First-principles data

Within r2SCAN+rVV10, a substrate-free HfO₂ film 5 cation layers thick, cut parallel to the (101) plane of the tetragonal P42/nmc crystal (bare slab, Miller indices for a 3.6 × 3.6 × 5.2 Å cell) (remark: not checked against measurements; it may have no barrier to the lower form; only metastable) is found to have a mean Bader charge of the cations in cation layer 1, counted inward from the surface and averaged over the two faces of 2.66 e, a mean Bader charge of the cations in cation layer 2, counted inward from the surface and averaged over the two faces of 2.68 e and a mean Bader charge of the cations in cation layer 3, counted inward from the surface and averaged over the two faces of 2.68 e.
a freestanding ZrO₂ membrane with (101) faces and 8 cation layers, derived from the polar oIII polymorph (Pca2_1) (polarization along c, NH substituted for O on both surfaces, 1 per surface per 37 Å² cell) was studied in r2SCAN+rVV10 (remark: not checked against measurements; it may have no barrier to the lower form; only metastable), where its average cation Bader charge in cation layer 1 (counted from the positive polar surface) equals 2.56 e, its average cation Bader charge in cation layer 2 (counted from the positive polar surface) equals 2.64 e, its average cation Bader charge in cation layer 3 (counted from the positive polar surface) equals 2.68 e, its average cation Bader charge in cation layer 4 (counted from the positive polar surface) equals 2.68 e, its average cation Bader charge in cation layer 5 (counted from the positive polar surface) equals 2.68 e and its average cation Bader charge in cation layer 6 (counted from the positive polar surface) equals 2.69 e.
Within r2SCAN+rVV10, a free-standing (011) film of 8 cation layers cut from monoclinic (P21/c) Hf0.5Zr0.5O2 (Hf and Zr in alternate planes, with 3 × (O replaced by 2 F) on each face per 38 Å² cell) (remark: not checked against measurements) is found to have a mean cation q_Bader (cation layer 1 from the higher-E_vac face) of 2.74 e, a mean cation q_Bader (cation layer 2 from the higher-E_vac face) of 2.69 e, a mean cation q_Bader (cation layer 3 from the higher-E_vac face) of 2.66 e, a mean cation q_Bader (cation layer 4 from the higher-E_vac face) of 2.66 e, a mean cation q_Bader (cation layer 5 from the higher-E_vac face) of 2.66 e and a mean cation q_Bader (cation layer 6 from the higher-E_vac face) of 2.66 e.